Simulation summary

Q: What does GFN1-xTB (tight binding) give for Ge5 Si4 Sn1 in #119 (+2% axial strain along [001] at fixed cross-section)?
A: The energy relative to the unstrained cell is 3.077 meV/atom and the uniaxial stress, positive in tension is 2.038 GPa.